Calculated properties

TaIBr4 (space group Pmmn) | HSE06 with spin-orbit coupling | signed inversion gap at the HSE06 level (positive if normal, negative if inverted): 2.89 eV | E<sub>g</sub> (HSE06+SOC): 2.88 eV | HSE06 topological band gap: 0.00 eV
pyrite-type CdO<sub>2</sub> | HSE06 with spin-orbit coupling | signed inversion gap at the HSE06 level (positive if normal, negative if inverted): 3.23 eV | E<sub>g</sub> (HSE06+SOC): 3.16 eV | HSE06 topological band gap: 0.00 eV
alpha-AuSe (space group C2/m) | HSE06 with spin-orbit coupling | signed inversion gap at the HSE06 level (positive if normal, negative if inverted): 0.67 eV | E<sub>g</sub> (HSE06+SOC): 0.00 eV | HSE06 topological band gap: 0.00 eV
orthorhombic ZnPt<sub>3</sub>O<sub>6</sub> (space group Cmmm) | HSE06 with spin-orbit coupling | signed inversion gap at the HSE06 level (positive if normal, negative if inverted): 1.12 eV | E<sub>g</sub> (HSE06+SOC): 1.11 eV
orthorhombic Na<sub>2</sub>AuAs (space group Cmcm) | HSE06 with spin-orbit coupling | signed inversion gap at the HSE06 level (positive if normal, negative if inverted): 0.72 eV | E<sub>g</sub> (HSE06+SOC): 0.62 eV | HSE06 topological band gap: 0.00 eV
Ge5Te6 (space group R-3m) | HSE06 with spin-orbit coupling | signed inversion gap at the HSE06 level (positive if normal, negative if inverted): -0.66 eV | E<sub>g</sub> (HSE06+SOC): 0.00 eV | HSE06 topological band gap: 0.00 eV
1T-ZrS2 (space group P-3m1) | HSE06 with spin-orbit coupling | signed inversion gap at the HSE06 level (positive if normal, negative if inverted): 2.35 eV | E<sub>g</sub> (HSE06+SOC): 1.55 eV | HSE06 topological band gap: 0.00 eV
monoclinic GeSbSe (space group C2/m) | HSE06 with spin-orbit coupling | signed inversion gap at the HSE06 level (positive if normal, negative if inverted): 1.20 eV | E<sub>g</sub> (HSE06+SOC): 0.37 eV | HSE06 topological band gap: 0.00 eV
rhombohedral Ge<sub>2</sub>Se<sub>3</sub> (space group R-3m) | HSE06 with spin-orbit coupling | signed inversion gap at the HSE06 level (positive if normal, negative if inverted): -0.10 eV | E<sub>g</sub> (HSE06+SOC): 0.00 eV | HSE06 topological band gap: 0.00 eV
tetragonal Ag<sub>2</sub>CdSiO<sub>4</sub> (space group I-4) | HSE06 with spin-orbit coupling | signed inversion gap at the HSE06 level (positive if normal, negative if inverted): 2.20 eV | E<sub>g</sub> (HSE06+SOC): 1.25 eV | HSE06 topological band gap: 0.00 eV
rhombohedral Ca<sub>2</sub>TeI<sub>2</sub> (space group R-3m) | HSE06 with spin-orbit coupling | signed inversion gap at the HSE06 level (positive if normal, negative if inverted): 4.03 eV | E<sub>g</sub> (HSE06+SOC): 3.01 eV | HSE06 topological band gap: 0.00 eV
monoclinic AgS (space group C2/m) | HSE06 with spin-orbit coupling | signed inversion gap at the HSE06 level (positive if normal, negative if inverted): 0.19 eV | E<sub>g</sub> (HSE06+SOC): 0.00 eV | HSE06 topological band gap: 0.00 eV